bilayer of GaSe-type GaInSe2 (Se-In-Ga-Se from the bottom) on GaSe-type GaInSe2 (Se-Ga-In-Se from the bottom) midway between AbbA BccB and AbbA CaaC stacking, stacking sequence read from the bottom up, capital letters denote anions | r2SCAN+rVV10 (remark: not checked against measurements) | E_rel (reference: AbbA BccB stacking): 14.70 meV per unit cell | interlayer separation measured between the facing planes of atoms: 3.304 Å
bilayer of GaSe-type Ga2SSe (Se-Ga-Ga-S from the bottom) on GaS in AbbA AbbA stacking, site letters run upward, cations lowercase and anions uppercase, layers constrained to equal in-plane lattice constants | optB86b-vdW (remark: not checked against measurements; sensitive to the choice of valence shells) | E_rel (reference: AbbA BccB stacking): 61.75 meV per unit cell | interlayer separation measured between the facing planes of atoms: 3.793 Å
bilayer of GaSe-type GaInS2 (S-In-Ga-S from the bottom) on GaSe-type GaInS2 (S-Ga-In-S from the bottom) midway between AbbA BccB and AbbA CaaC stacking, stacking sequence read from the bottom up, capital letters denote anions | optB86b-vdW (remark: not checked against measurements) | E_rel (reference: AbbA BccB stacking): 15.08 meV per unit cell | interlayer separation measured between the facing planes of atoms: 3.118 Å
AbbA AbbA stacking of a parallel GaS bilayer, ε_biaxial = -4%, registry given bottom first, anions in caps | rev-vdW-DF2 (remark: not checked against measurements) | E_rel (reference: AbbA BccB stacking): 52.70 meV per unit cell | interlayer separation measured between the facing planes of atoms: 3.703 Å
bilayer of GaSe-type In2SeTe (Se-In-In-Te from the bottom) on GaSe-type In2SeTe (Te-In-In-Se from the bottom) in AbbA AbbA stacking, stacking sequence read from the bottom up, capital letters denote anions | rev-vdW-DF2 (remark: not checked against measurements; sensitive to the choice of valence shells) | E_rel (reference: AbbA BccB stacking): 108.73 meV per unit cell | interlayer separation measured between the facing planes of atoms: 3.823 Å
bilayer of GaSe-type GaInTe2 (Te-In-Ga-Te from the bottom) on GaSe-type GaInTe2 (Te-Ga-In-Te from the bottom) in AbbA AbbA stacking, stacking sequence read from the bottom up, capital letters denote anions | HSE06-D3(BJ) on r2SCAN+rVV10 geometries (remark: not checked against measurements; sensitive to the layer spacing, which this method didn't relax) | E_rel (reference: AbbA BccB stacking): 158.52 meV per unit cell
a bilayer of GaSe-type In2SSe (S-In-In-Se from the bottom) on GaSe-type In2SSe (Se-In-In-S from the bottom) midway between AbbA BccB and AbbA CaaC stacking, sites lettered from the bottom, anions in capitals | rev-vdW-DF2 (remark: not checked against measurements; sensitive to the choice of valence shells) | E_rel (reference: AbbA BccB stacking): 22.95 meV per unit cell | interlayer separation measured between the facing planes of atoms: 3.046 Å